Ag2 Bi1 Ga1 S4 in #31 by r²SCAN shifted to the HSE06 gap with spin–orbit coupling => α_dir(589 nm) 4.9 per μm
Ag1 Au1 Ba1 Se4 Sn1 in #5 by r²SCAN+rVV10 => 1D u_rms(Ag) at 0 K 0.055 Å, 1D u_rms(Ba) at 0 K 0.046 Å, 1D u_rms(Au) at 0 K 0.043 Å, 1D u_rms(Sn) at 0 K 0.040 Å, 1D u_rms(Se) at 0 K 0.047 Å
hexagonal Ge2Sb2Te5 in P-3m1, electrons by HSE06 with spin–orbit coupling => (S²σ/τ)_max at T = 300 K 32 ×10¹⁰ W/(m K² s), (S²σ/τ)_max at T = 600 K 85 ×10¹⁰ W/(m K² s), (S²σ/τ)_max at T = 900 K 130 ×10¹⁰ W/(m K² s)
Cl8 Li3 Os1 in #21 by r2SCAN meta-GGA => EFG Vzz (Os) -9.94 ×10²¹ V/m², Os quadrupolar asymmetry parameter ηQ 0.13, modulus of the osmium nuclear quadrupole coupling e²Qq/h 207 MHz, maximum osmium nuclear quadrupole resonance (NQR) frequency 104 MHz
F4 H1 K1 O1 Te1 in #4 by r2SCAN meta-GGA => r.m.s. amplitude of vibration of potassium parallel to the a axis at 298 K 0.163 Å, √⟨u_b²⟩ of K at 298 K 0.187 Å, rms vibrational amplitude of potassium in the c direction at 298 K 0.158 Å, r.m.s. amplitude of vibration of hydrogen parallel to the a axis at 298 K 0.159 Å, √⟨u_b²⟩ of H at 298 K 0.229 Å, rms vibrational amplitude of hydrogen in the c direction at 298 K 0.195 Å
O2 Pb1 in #12 by HSE06 with spin–orbit coupling => S (undoped, τ ∝ 1/DOS, 600 K) -572 μV/K, S (undoped, τ ∝ 1/DOS, 900 K) -352 μV/K
Au1 Fr1 Po1 in #51 by r²SCAN+rVV10 shifted to the HSE06 gap => α_dir(589 nm) 3.9 per μm
Fe2 In1 Pt9 in #123 by r2SCAN meta-GGA => EFG Vzz (Fe) -0.07 ×10²¹ V/m²
Au1 Ir1 Pd1 Zn3 Zr3 in #174, 197Au Mössbauer spectrum by r2SCAN meta-GGA => QS(Au) 2.02 mm/s, EFG Vzz (Au) 19.0 ×10²¹ V/m², Au quadrupolar asymmetry parameter ηQ 0.00
O5 P1 Ta1 in #9 by r2SCAN meta-GGA => m*_pol (electron) 3.5 m0, Fröhlich α (holes) 9.28
Co1 Ni4 Zn1 in #123 by r²SCAN with spin–orbit coupling => magnetic anisotropy energy density -0.21 MJ/m³, magnetic anisotropy energy (MAE) -0.028 meV per magnetic atom
Cu(111) on AlPO4(10−12) (berlinite structure) by r²SCAN+rVV10 => film–substrate separation 1.81 Å
Ce1 Cr1 Na2 Se4 in #10 by r2SCAN meta-GGA => resistivity–mean free path product along the worst axis 171 ×10⁻¹⁶ Ω m², current spin polarization 100 %
Ba1 Ca1 Sr2 Zn1 in #123 by r2SCAN meta-GGA => EFG Vzz (Zn) -0.73 ×10²¹ V/m², Zn quadrupolar asymmetry parameter ηQ 0.00, modulus of the zinc nuclear quadrupole coupling e²Qq/h 2.15 MHz, maximum zinc nuclear quadrupole resonance (NQR) frequency 0.644 MHz
Co3Ir in Pmm2 by r²SCAN with spin–orbit coupling => Ir orbital moment for magnetization along the b axis 0.048 Bohr magnetons, orbital magnetic moment of iridium with spins along c 0.062 Bohr magnetons
alpha-Li3BO3, electrons by HSE06 with spin–orbit coupling => S at carrier concentration 1e+21 cm⁻³ and T = 600 K -46 μV/K
Ba2 F8 Ir1 in #12 by r2SCAN meta-GGA => EFG Vzz (Ir) -38.9 ×10²¹ V/m², Ir quadrupolar asymmetry parameter ηQ 0.61
Ga1 Ni2 O4 in #227 by r²SCAN+U => 450 nm reflectance 10 %, 550 nm reflectance 5 %, 633 nm reflectance 39 %, 650 nm reflectance 65 %
baddeleyite-type HfO2, Nb_{Hf}–O_{i} complex by HSE06 hybrid DFT (remark: Nb_Hf–O_i(+1) is lower with its parts further apart) => association energy for Nb_{Hf}⁺¹ + O_{i}⁰ -> (Nb_{Hf}–O_{i})⁺¹ (positive means attraction) -0.14 eV
Au1 Ga2 La1 Zn1 in #119 by r2SCAN meta-GGA => modulus of the gold nuclear quadrupole coupling e²Qq/h 128 MHz, maximum gold nuclear quadrupole resonance (NQR) frequency 64.0 MHz
Ac1 Fe1 I1 O6 in #149 by r²SCAN shifted to the HSE06 gap => index of refraction at 589 nm 1.02
F6 Hg1 Li1 Rb1 in #149 by r2SCAN meta-GGA => EFG Vzz (Hg) 4.14 ×10²¹ V/m², Hg quadrupolar asymmetry parameter ηQ 0.00, modulus of the mercury nuclear quadrupole coupling e²Qq/h 38.7 MHz, maximum mercury nuclear quadrupole resonance (NQR) frequency 19.4 MHz
Li2 O7 W2 in #2, Ta_{W} center, Wyckoff position 2i (0.19, 0.95, 0.84), at the chemical potential limit that most favours the defect by r²SCAN with HSE06 band edges (remark: further charges may be stable) => E_f(q = +2, EF = E_VBM) 0.09 eV, E_f(q = 0, EF = E_VBM) 2.36 eV, E_f(q = -1, EF = E_VBM) 3.65 eV
Ba1 Ca1 O2 in #62, Ba_{Ca} center, in the growth limit that most favours this defect by r²SCAN with HSE06 band edges => defect formation enthalpy with the Fermi energy at midgap 0.57 eV
In (101)/LiAlO2 (100) stack by r²SCAN+rVV10 (remark: this method failed a lab check: a work of adhesion's change between two substrates) => work of separation (WoS) 0.36 J m-2, adhesion energy Wad (capped at twice the metal's surface energy) 0.36 J m-2, wetting angle θ 108 °
Co1 Mg1 Sb1 in #129 by r²SCAN with spin–orbit coupling => m_orb(Co) for M ∥ a 0.055 Bohr magnetons
GaSb/In0.375Al0.25Ga0.375As0.25Sb0.75 on InAs0.875P0.125(001) by HSE06 with spin–orbit coupling => conduction band discontinuity ΔEc (positive if higher in In0.375Al0.25Ga0.375As0.25Sb0.75) -0.097 eV, computed bandgap of In0.375Al0.25Ga0.375As0.25Sb0.75 0.696 eV
Bi1 Ca1 F6 in #148 by r²SCAN shifted to the HSE06 gap => refractive index in the long-wavelength limit 1.63, optical dielectric constant 2.65, index of refraction at 589 nm 1.45, double refraction at long wavelengths 0.038, birefringence at 589 nm 0.044, direct absorption onset at α = 1 μm⁻¹ 1.63 eV
Cd1 Hg1 S2 in #156 by r²SCAN+rVV10 => 1D u_rms(Hg) at 298 K 0.190 Å, 1D u_rms(Cd) at 298 K 0.145 Å, 1D u_rms(S) at 298 K 0.136 Å
Ba3 Sb3 Sr2 in #193 by r²SCAN+rVV10 => formation energy per atom -1.24 eV atom⁻¹
As1 Cu2 O4 in #141 by r2SCAN meta-GGA => spin wave stiffness D 361 meV Å², exchange stiffness A 1.9 pJ/m
Cu1 Se1 Sr1 Te2 Y1 in #63 by r²SCAN+rVV10 and r²SCAN => hole polaron effective mass 0.60 m0